Computed values

Task: estimate the DFT (PBEsol) result for CsTiSeS₂ (P1̄).
Answer: volume 30.3 Å³ per atom

Q: What does hybrid DFT (HSE06) give for a v(P)⁰ center (site 5 of 6) in In₃GaAl₂P₆ (Pm) (24-atom host supercell) (remark: doubtful: a missing or small moment may come from starting with too little spin, or none)?
A: The computed widest gap near the Fermi level is 0.958 eV, the computed gap between filled and empty levels is 0.000 eV, the net spin moment of the cell is 0.000 μB and the largest spin moment on one atom is 0.000 μB.

Q: What does hybrid DFT (HSE06) give for Sr₂CdSb₂ (Cmc2₁)?
A: The lattice constant a is 4.769 Å, the lattice constant b is 17.94 Å, the lattice constant c is 7.971 Å, the density is 5.174 g/cm³, the mean distance to the nearest neighbour is 3.068 Å and the shortest distance between two atoms is 2.873 Å.

Q: What does DFT (PBEsol) give for C substituting for N (site 2 of 2) in Sc4ZnN3 (P63/mmc) (16.7% C)?
A: The density of states within about 0.4 eV of the Fermi level is 0.439 states/eV per atom.

Task: estimate the SOGGA result for the (101) facet of MgY₈S₄ (I4/m) (3.7 Å slab) (remark: doubtful: it includes the strain energy of another functional's geometry).
Answer: surface energy 1.32 J/m²

Q: What does DFT (r2SCAN) give for the (100) surface of YCo2Si2 (I4/mmm) (7.7 Å film)?
A: The work function is 4.28 eV.

Q: What does PET-OMAD-S (machine-learned potential) give for the (101̄0) facet of Sr₂RuGa₃ (P6₃/mmc) (5.0 Å slab)?
A: The surface energy is 0.62 J/m².

Task: estimate the DFT (r2SCAN) result for Ge₆Sn₃SiC₆ (Pm).
Answer: energy of mixing from Ge3Si2C3 and Ge3Sn2C3 in the Fmm2 structure 10.10 meV/atom

Task: estimate the DFT (PBEsol) result for a v(Ca)⁰ center (next to 11 Au and 5 Sn) in Ca₃Au₈Sn₃ (P1̄) (28-atom host supercell).
Answer: density of states within about 0.4 eV of the Fermi level 0.394 states/eV per atom

Task: estimate the WC result for Ti₄ZnN₃ (P6₃/mmc).
Answer: density of states within about 0.4 eV of the Fermi level 0.476 states/eV per atom

Q: What does rMS-RPBEl give for a Zr(Cu)⁰ center in ZrRhCuSi₂ (I4̄m2) (pure-element reservoirs, 25-atom supercell) (remark: doubtful: it includes the strain energy of another functional's geometry)?
A: The formation energy is 0.55 eV.

Task: estimate the DFT (PBEsol) result for Ta4GaTeSe3S4 (R3m).
Answer: bulk modulus 73 GPa

Q: What does DFT (PBEsol) give for Ca2PdCuAl4 (Amm2)?
A: The elastic Debye temperature is 404.2 K.

Task: estimate the HSE06+D3 result for an isolated sheet of Al₂Se₅ (C2/m) (thickness of 2 layers).
Answer: electron affinity 3.65 eV

Q: What does DFT (PBEsol) give for a v(Sn)⁰ center in La₃IrNi₂Sn₃ (P31m) (pure-element reservoirs, 27-atom supercell)?
A: The formation energy is 2.86 eV.

Task: estimate the DFT (r2SCAN) result for a v(Pt)⁰ center in HfPtSi₂ (Pmn2₁) (pure-element reservoirs, 32-atom supercell).
Answer: formation energy 2.00 eV

Task: estimate the hybrid DFT (HSE06) result for the (100) facet of LaPd₂GaGe (P4/nmm) (6.5 Å slab).
Answer: density of states within about 0.2 eV of the Fermi level 0.514 states/eV per atom

Q: What does r2SCAN+SOC give for the (100) surface of LaRhPdSbAs (P4/nmm) (17.9 Å film)?
A: The density of states within about 0.2 eV of the Fermi level is 0.508 states/eV per atom.

Q: What does DFT (r2SCAN) give for the (001) surface of HfO2 (Pbcn) (10.4 Å film)?
A: The surface energy is 1.73 J/m².

Q: What does DFT (r2SCAN) give for an Au(Rh) center in C15 LaRh₂ (Fd3̄m) (1 of 16 replaced)?
A: The lattice constant a is 7.678 Å, the mean distance from the doped site to its 6 nearest neighbours is 2.738 Å and the change in volume per atom is 1.042 %.

Q: What does r2SCAN+D3(BJ)-ATM give for a Fᵢ⁰ center in PbCl2-type calcium difluoride (48-atom host supercell)?
A: The net spin moment of the cell is 1 μB and the largest spin moment on one atom is 0.480 μB.

Task: estimate the hybrid DFT (HSE06) result for the (10-10) surface of Al2C (P63/mmc) (13.5 Å film) (remark: doubtful: it includes the strain energy of another functional's geometry).
Answer: surface energy 1.28 J/m²

Q: What does DSH give for AtCl₃ (Cmc2₁)?
A: The computed widest gap near the Fermi level is 3.111 eV and the computed gap between filled and empty levels is 3.111 eV.

Q: What does DFT (PBEsol) give for a Sc(Y) center in Mg₂YAu (F4̄3m) (1 of 8 replaced)?
A: The density of states within about 0.4 eV of the Fermi level is 0.518 states/eV per atom.

Task: estimate the DFT (r2SCAN) result for the (100) facet of MgRh₂Zn₂ (P4/mbm) (6.9 Å slab).
Answer: surface energy 1.68 J/m²

Q: What does optPBE-vdW give for Hf₃Au₂CuAl₃ (P6̄2m)?
A: The computed band gap is 0.00 eV.

Task: estimate the hybrid DFT (HSE06) result for the (111) facet of In₃Sn (Pm3̄m) (10.8 Å slab) (remark: doubtful).
Answer: density of states within about 0.2 eV of the Fermi level 0.455 states/eV per atom

Task: estimate the DFT (r2SCAN) result for P substituting for B in BaIrRhB2 (I-4m2) (1 in 10).
Answer: lattice constant a 3.926 Å, lattice constant c 11.58 Å, mean distance from the doped site to its 4 nearest neighbours 2.320 Å and change in volume per atom 1.267 %

Q: What does DFT (PBEsol) give for a Ni(Cu)⁰ center in Co₂NiCu (P3m1) (pure-element reservoirs, 36-atom supercell)?
A: The formation energy is -0.09 eV.

Task: estimate the DFT (PBEsol) result for a Sn(Al) center (next to 3 Ag, 6 Al and 3 Cu) in Ag₂CuAl₄ (R3m) (1 of 16 replaced).
Answer: substitution energy 0.49 eV

Task: estimate the r2SCAN+SOC result for Sr₃Pd₇In₂ (R3̄m).
Answer: density of states within about 0.4 eV of the Fermi level 0.413 states/eV per atom

Task: estimate the HISS result for the (100) facet of PdPb₂ (I4/mcm) (17.2 Å slab) (remark: doubtful: it includes the strain energy of another functional's geometry).
Answer: surface energy 0.62 J/m²